Simulation summary

Ca3Cu3Ga in C2/m, monoclinic was studied in r2SCAN, where its lightness (L*) equals 83, its CIELAB a* equals -1, its b* coordinate in CIELAB colour space equals 7 and its chroma (C*_ab) equals 7.
SrMnBi2 in I4/mmm, tetragonal was studied in r2SCAN+rVV10, where its lightness (L*) equals 66, its CIELAB a* equals -1, its b* coordinate in CIELAB colour space equals -4 and its chroma (C*_ab) equals 4.
Within r2SCAN, ErAuSn in P63mc is found to have a lightness (L*) of 79, a CIELAB a* of -1, a b* coordinate in CIELAB colour space of 0.00 and a chroma (C*_ab) of 1.
Within r2SCAN, CoNiPdPt in I-4m2, tetragonal is found to have a lightness (L*) of 87, a CIELAB a* of -1, a b* coordinate in CIELAB colour space of 2 and a chroma (C*_ab) of 2.
Within r2SCAN, CaAu5Zn2 in Immm, orthorhombic is found to have a lightness (L*) of 90, a CIELAB a* of -3, a b* coordinate in CIELAB colour space of 9 and a chroma (C*_ab) of 10.
ScRuCuIn in Pmmm, orthorhombic was studied in r2SCAN, where its lightness (L*) equals 75, its CIELAB a* equals 0.00, its b* coordinate in CIELAB colour space equals 2 and its chroma (C*_ab) equals 2.
Within r2SCAN, Zr2MnIr in P4/mmm, tetragonal is found to have a lightness (L*) of 78, a CIELAB a* of 1, a b* coordinate in CIELAB colour space of 8 and a chroma (C*_ab) of 8.
Ti3Pt4 in R-3, rhombohedral was studied in r2SCAN, where its lightness (L*) equals 77, its CIELAB a* equals 0.00, its b* coordinate in CIELAB colour space equals 1 and its chroma (C*_ab) equals 1.
Within r2SCAN, Ti6Ir2N in C2/m, monoclinic is found to have a lightness (L*) of 75, a CIELAB a* of 2, a b* coordinate in CIELAB colour space of 5 and a chroma (C*_ab) of 6.
ScHf5Zr6 in Cmmm, orthorhombic was studied in r2SCAN, where its lightness (L*) equals 78, its CIELAB a* equals 3, its b* coordinate in CIELAB colour space equals 5 and its chroma (C*_ab) equals 6.
Within r2SCAN, Rh3SnB in R-3m, rhombohedral is found to have a lightness (L*) of 82, a CIELAB a* of 2, a b* coordinate in CIELAB colour space of -2 and a chroma (C*_ab) of 3.
BiNi2Te3 in P-3m1, trigonal was studied in r2SCAN+rVV10, where its lightness (L*) equals 83, its CIELAB a* equals 0.00, its b* coordinate in CIELAB colour space equals 5 and its chroma (C*_ab) equals 5.
WPt5 in Cmmm, orthorhombic was studied in r2SCAN, where its lightness (L*) equals 86, its CIELAB a* equals -1, its b* coordinate in CIELAB colour space equals 1 and its chroma (C*_ab) equals 2.
Sb4As3 in R-3m, rhombohedral was studied in r2SCAN+rVV10, where its lightness (L*) equals 85, its CIELAB a* equals 0.00, its b* coordinate in CIELAB colour space equals -4 and its chroma (C*_ab) equals 4.
MnRhGe in P6_3/mmc, hexagonal was studied in r2SCAN, where its lightness (L*) equals 75, its CIELAB a* equals 1, its b* coordinate in CIELAB colour space equals 4 and its chroma (C*_ab) equals 4.
Zr2Zn in Cmcm, orthorhombic was studied in r2SCAN, where its lightness (L*) equals 79, its CIELAB a* equals 3, its b* coordinate in CIELAB colour space equals 0.00 and its chroma (C*_ab) equals 3.
Within r2SCAN, full-Heusler Co2FeGe is found to have a lightness (L*) of 84, a CIELAB a* of -13, a b* coordinate in CIELAB colour space of 15 and a chroma (C*_ab) of 20.
MgHf6Rh5 in Immm, orthorhombic was studied in r2SCAN, where its lightness (L*) equals 74, its CIELAB a* equals 0.00, its b* coordinate in CIELAB colour space equals 9 and its chroma (C*_ab) equals 9.
Sc5S7 in C2/m, monoclinic was studied in r2SCAN, where its lightness (L*) equals 56, its CIELAB a* equals 0.00, its b* coordinate in CIELAB colour space equals -11 and its chroma (C*_ab) equals 11.
Ti6ON2 in P-31m was studied in r2SCAN, where its lightness (L*) equals 76, its CIELAB a* equals 0.00, its b* coordinate in CIELAB colour space equals 5 and its chroma (C*_ab) equals 5.
Within r2SCAN, Ba2MgPd4Ge3 in P-4m2, tetragonal is found to have a lightness (L*) of 78, a CIELAB a* of -2, a b* coordinate in CIELAB colour space of 17 and a chroma (C*_ab) of 17.
PtCu5Ga2 in Pbam, orthorhombic was studied in r2SCAN, where its lightness (L*) equals 82, its CIELAB a* equals 0.00, its b* coordinate in CIELAB colour space equals 5 and its chroma (C*_ab) equals 5.
orthorhombic La4Ni3O10 in Cmce, orthorhombic was studied in r2SCAN+U, where its lightness (L*) equals 39, its CIELAB a* equals 1, its b* coordinate in CIELAB colour space equals -3 and its chroma (C*_ab) equals 3.
Within r2SCAN, Ba2TaNb4O9 in P4/mmm, tetragonal is found to have a lightness (L*) of 65, a CIELAB a* of -6, a b* coordinate in CIELAB colour space of 17 and a chroma (C*_ab) of 18.
Ba2MgZn in P4/mmm was studied in r2SCAN, where its lightness (L*) equals 82, its CIELAB a* equals -10, its b* coordinate in CIELAB colour space equals 5 and its chroma (C*_ab) equals 11.
Within r2SCAN, Ru2MnGe in Fm-3m, cubic is found to have a lightness (L*) of 78, a CIELAB a* of -1, a b* coordinate in CIELAB colour space of 0.00 and a chroma (C*_ab) of 1.
Sc2Pt3Si5 in Cmc2_1, orthorhombic was studied in r2SCAN, where its lightness (L*) equals 76, its CIELAB a* equals 0.00, its b* coordinate in CIELAB colour space equals -1 and its chroma (C*_ab) equals 1.
SrPd2AlSn in P4/nmm, tetragonal was studied in r2SCAN, where its lightness (L*) equals 81, its CIELAB a* equals 3, its b* coordinate in CIELAB colour space equals 9 and its chroma (C*_ab) equals 9.
Within r2SCAN, CaYPdCu in Amm2 is found to have a lightness (L*) of 79, a CIELAB a* of 0.00, a b* coordinate in CIELAB colour space of 6 and a chroma (C*_ab) of 6.
Mg2Ga5Al2 in P-1, triclinic was studied in r2SCAN, where its lightness (L*) equals 90, its CIELAB a* equals 3, its b* coordinate in CIELAB colour space equals -2 and its chroma (C*_ab) equals 4.
LaPd8 in I4/mmm, tetragonal was studied in r2SCAN, where its lightness (L*) equals 79, its CIELAB a* equals 0.00, its b* coordinate in CIELAB colour space equals 10 and its chroma (C*_ab) equals 10.
Within r2SCAN, MgPd3B in P4/mbm, tetragonal is found to have a lightness (L*) of 80, a CIELAB a* of 1, a b* coordinate in CIELAB colour space of 5 and a chroma (C*_ab) of 5.